Calculated properties

Calculations on a (001)-oriented surface of monoclinic Fe3PdPt2 in P2/m, monoclinic (film thickness 13.0 Å) with GGA-PBEsol yield a mean distance to the nearest neighbour of 2.614 Å, a distance between the film's outermost nuclei of 10.82 Å and a shortest distance between two atoms of 2.587 Å.
With GGA-PBEsol, we obtain for a (100)-oriented surface of monoclinic Co2Pt in C2/m, monoclinic (film thickness 11.6 Å) a mean distance to the nearest neighbour of 2.492 Å, a distance between the film's outermost nuclei of 10.15 Å and a shortest distance between two atoms of 2.434 Å.
With r²SCAN, we obtain for a (110)-oriented surface of tetragonal ordered Zr0.5Ti0.5Fe in P4/mmm, tetragonal (film thickness 10.7 Å) (remark: doubtful) a mean distance to the nearest neighbour of 2.599 Å, a distance between the film's outermost nuclei of 9.354 Å and a shortest distance between two atoms of 2.536 Å.
Calculations on a (110)-oriented surface of cubic BaB6 (barium hexaboride) in Pm-3m, cubic (film thickness 12.0 Å) with GGA-PBEsol yield a mean distance to the nearest neighbour of 1.897 Å, a distance between the film's outermost nuclei of 10.63 Å and a shortest distance between two atoms of 1.595 Å.
With GGA-PBEsol, we obtain for a (10-10) slab of AsPdRh (thickness ≈ 11 Å, indices referred to the ordered cell, Pt substituted for the outermost Pd) a mean distance to the nearest neighbour of 2.433 Å, a height between the outermost atoms of 9.507 Å and a distance from a replaced site to the nearest atom of the rest of the film of 2.437 Å.
Calculations on a (11-20)-oriented surface of rhombohedral B3V in R-3m, rhombohedral (film thickness 7.3 Å) with r²SCAN yield a mean distance to the nearest neighbour of 1.813 Å, a distance between the film's outermost nuclei of 5.978 Å and a shortest distance between two atoms of 1.646 Å.
Calculations on a (100)-oriented surface of orthorhombic In3ScZr2 in Cmmm, orthorhombic (film thickness 6.6 Å) with r²SCAN yield a mean distance to the nearest neighbour of 3.104 Å, a distance between the film's outermost nuclei of 4.667 Å and a shortest distance between two atoms of 3.081 Å.
With r²SCAN+rVV10, we obtain for a nanosheet of monoclinic GeSe3Sn in P21/c, monoclinic (2-layer slab) a mean distance to the nearest neighbour of 2.432 Å, a height between the outermost atoms of 15.01 Å and a mean spacing of the layers of 7.346 Å.
Calculations on a (010)-oriented surface of orthorhombic N2TaZr3 in Cmcm, orthorhombic (film thickness 11.0 Å) with r²SCAN yield a mean distance to the nearest neighbour of 2.186 Å, a distance between the film's outermost nuclei of 10.36 Å and a shortest distance between two atoms of 2.045 Å.
With r²SCAN+rVV10, we obtain for a nanosheet of monoclinic Cl4ORuTl in C2/m, monoclinic (1L nanosheet) a mean distance to the nearest neighbour of 2.305 Å, a height between the outermost atoms of 3.268 Å, a lattice constant a of 3.659 Å and a lattice constant b of 7.044 Å.
With r²SCAN, we obtain for the (11-20) surface of NiAuAgIn2 in P3m1 (8.8 Å film) a mean distance to the nearest neighbour of 2.653 Å, a distance between the film's outermost nuclei of 7.255 Å and a shortest distance between two atoms of 2.569 Å.
With GGA-PBEsol, we obtain for a (100)-oriented surface of orthorhombic CuFePt in Imm2, orthorhombic (film thickness 6.7 Å) a mean distance to the nearest neighbour of 2.515 Å, a distance between the film's outermost nuclei of 5.209 Å and a shortest distance between two atoms of 2.475 Å.
With HSE, we obtain for a (001)-oriented surface of orthorhombic NaFeF3 (sodium iron trifluoride) in Pnma, orthorhombic (film thickness 8.1 Å) a mean distance to the nearest neighbour of 2.044 Å, a distance between the film's outermost nuclei of 7.401 Å and a shortest distance between two atoms of 1.899 Å.
Calculations on the (110) surface of Ti3Co2 in P4/mmm (8.3 Å film) with r²SCAN (remark: doubtful) yield a mean distance to the nearest neighbour of 2.504 Å, a distance between the film's outermost nuclei of 6.442 Å and a shortest distance between two atoms of 2.391 Å.
Calculations on a (11-20)-oriented surface of rhombohedral ordered In0.5Al0.5Sb in R3m, rhombohedral (film thickness 9.0 Å) with r²SCAN yield a mean distance to the nearest neighbour of 2.707 Å, a distance between the film's outermost nuclei of 7.644 Å and a shortest distance between two atoms of 2.659 Å.
With GGA-PBEsol, we obtain for a (010)-oriented surface of orthorhombic AgCu3Ru2 in Amm2, orthorhombic (film thickness 5.0 Å) a mean distance to the nearest neighbour of 2.385 Å, a distance between the film's outermost nuclei of 5.178 Å and a shortest distance between two atoms of 2.182 Å.